First-principles data

1. Ga6P2AsSb3 (P3m1), Si substituting for Sb (site 2 of 3), 1 in 9: BEEF-vdW (remark: doubtful) substitution energy E$_{sub}$ 0.4 eV
2. Y$_2$Zn$_6$Ge$_3$ (10-10) (P-62m), film 19.4 angstroms in thickness: r²SCAN E$_{vac}$ − E$_F$ 3.8 eV
3. Ga$_6$Al$_4$As$_5$P$_3$Sb$_2$ (C2): B1WC (remark: doubtful: it includes the strain energy of another functional's geometry) Ga$_3$Al$_2$P$_4$Sb–Ga$_3$Al$_2$As$_4$Sb mixing energy (Imm2 endmembers as reference) 3.743 meV atom⁻¹
4. thallium hexafluoroarsenate (R-3): HSE06 calculated min. direct gap 6.616 eV
5. Rh$_2$AuIn (P4/mmm), Ga replacing Au (Ga$_{\mathrm{Au}}$), doped with 25% gallium: r²SCAN lattice parameter a 4.408 Å, c-axis length 3.263 Å, average of the 8 shortest interatomic distances from the doping site 2.610 Å, relative change in mean atomic volume -1.312 %
6. NiRe2O8 (P-3m1), W substituting for Re, 1 in 6: LDA+U net spin magnetic moment per cell 7 μB, highest spin magnetic moment among all atomic sites 1.768 μB
7. ScTaGa (P4/nmm), Sn substituting for Ga, 1 in 8: HSE06 substitution energy E$_{sub}$ 0.0 eV
8. TaPt$_{12}$Al$_3$ (P4/mmm), neutral B interstitial (B$_{\mathrm{i}}$), 32-atom cell, chemical potentials of the pure elements: TM (remark: doubtful: it includes the strain energy of another functional's geometry) defect formation enthalpy ΔH$_f$ 1.4 eV
9. Au$_2$BrI (Cmme), neutral antisite I on the Br sublattice (I$_{\mathrm{Br}}$), 32-atom cell, chemical potentials of the pure elements: rev-vdW-DF2 (remark: doubtful: it includes the strain energy of another functional's geometry) defect formation enthalpy ΔH$_f$ 0.1 eV
10. Mg5Rh4Ga2 (P-1), (001) surface, 22.4 Å film: PBEsol E$_{vac}$ − E$_F$ 4.4 eV
11. Co$_2$NiSi$_3$, (11-20) slab, approximately 8 Å thick, {110} in cubic notation: r2SCAN-L E$_{vac}$ − E$_F$ 4.8 eV
12. BaPd$_2$Ge (11-20) (R-3m), film 13.1 angstroms in thickness: MS1 E$_{vac}$ − E$_F$ 3.0 eV
13. TiMoMn4 (F-43m), Nb substituting for Ti, 1 in 4: OFR2 near-Fermi-level density of states (DOS, window half-width ≈ 0.4 eV) 1.396 states/eV per atom
14. TaIr$_3$ (0001) (R-3m), film 4.5 angstroms in thickness: HSE06 E$_{vac}$ − E$_F$ 4.8 eV
15. Ti$_3$Sn$_2$N$_5$ (C2/m): HSE06 (remark: doubtful: it includes the strain energy of another functional's geometry) E$_{form}$ -0.6 eV atom⁻¹
16. Fr2NaAsBr6 (Fm-3m), (110) surface, 15.6 Å film: GAM ionization potential (IP) 5.9 eV